hexagonal La2O3, nearest-neighbor Sr_La–H_i pair, charge -1, spin 1/2, about Cs symmetry, nucleus: La with 7 O at 2.35 to 2.74 Å, 4.84 Å from the atom with the most spin, mean of 2 alike | HSE (remark: this charge is never the stable one; the isotropic part lacks core polarization) | isotropic ¹³⁹La hyperfine coupling a: 19.4 MHz | axial ¹³⁹La hyperfine coupling b (A∥ = a + 2b): 3.12 MHz